Computed values

Q: What does PBEsol give for a tin atom occupying an antimony lattice site in cubic InHf6Sb (Pm-3, no. 200) (1 in 4)?
A: The mean density of states in a window of roughly ±0.4 eV centred on E_F is 1.064 states/eV per atom.

Q: What does PBEsol give for tetragonal Al5RhY (P4/mmm, no. 123)?
A: The mean density of states in a window of roughly ±0.4 eV centred on E_F is 0.281 states/eV per atom, the shear modulus (VRH average) is 67.38 GPa, the VRH Young's modulus is 165.5 GPa, the elastic stiffness constant C11 is 195.1 GPa, the elastic stiffness constant C12 is 47.63 GPa and the elastic stiffness constant C13 is 55.86 GPa.

Q: What does HISS give for a neutral indium-on-zinc antisite in hexagonal In3Zn2 (P63/mmc, no. 194) (30-atom cell)?
A: The mean density of states in a window of roughly ±0.4 eV centred on E_F is 0.311 states/eV per atom.

Q: What does HSE06 give for a nickel atom occupying a germanium lattice site in hexagonal Ti5Ge3 (P63/mcm, no. 193) (1 in 12)?
A: The mean density of states in a window of roughly ±0.4 eV centred on E_F is 0.460 states/eV per atom.

Task: estimate the PBEsol result for a neutral cobalt-on-aluminum antisite (next to 3 Al, 12 Co and 1 Ti) in trigonal Al2Co8NbTi (P3m1, no. 156) (36-atom cell).
Answer: mean density of states in a window of roughly ±0.4 eV centred on E_F 1.293 states/eV per atom, spin polarization P close to the Fermi level -19.95 %, net magnetic moment of the simulation cell (spin only) 15.01 μ_B and maximum site-projected spin moment 1.392 μ_B

Task: estimate the vdW-DF2 result for monoclinic ZnCoZr (P21/m, no. 11).
Answer: mean density of states in a window of roughly ±0.4 eV centred on E_F 0.645 states/eV per atom

Q: What does HISS give for a neutral carbon interstitial in tetragonal Zn3Zr12Hf (P4/mmm, no. 123) (32-atom cell)?
A: The mean density of states in a window of roughly ±0.4 eV centred on E_F is 0.714 states/eV per atom.

Task: estimate the r2SCAN result for tetragonal Sn4Ir (P4/nbm, no. 125).
Answer: mean density of states in a window of roughly ±0.4 eV centred on E_F 0.321 states/eV per atom

Task: estimate the PBEsol result for an antimony atom occupying a germanium lattice site (9-fold site) in orthorhombic Ni4Pd3Ge4 (Imm2, no. 44) (1 in 12).
Answer: mean density of states in a window of roughly ±0.4 eV centred on E_F 0.444 states/eV per atom

Task: estimate the r2SCAN result for a hafnium atom occupying a titanium lattice site (site 4 of 5) in orthorhombic Ti5GeSi2 (Ama2, no. 40) (1 in 20).
Answer: mean density of states in a window of roughly ±0.4 eV centred on E_F 0.638 states/eV per atom

Task: estimate the r2SCAN+rVV10 result for monoclinic Cu3NiPt (C2, no. 5).
Answer: mean density of states in a window of roughly ±0.4 eV centred on E_F 0.879 states/eV per atom

Task: estimate the vdW-DF-cx result for a copper atom occupying a chromium lattice site in C15 Cr2Nb (Fd-3m, no. 227) (1 in 16) (remark: doubtful: the average over energy may be far from the value at the Fermi level itself, and can even change the other way).
Answer: mean density of states in a window of roughly ±0.4 eV centred on E_F 1.055 states/eV per atom